crystal & symmetry & case & method & γ_surf [J m-2] \\
\hline
chalcopyrite ZnSnP2 & I-42d & (102) surface & DFT-r2SCAN & 0.9 \\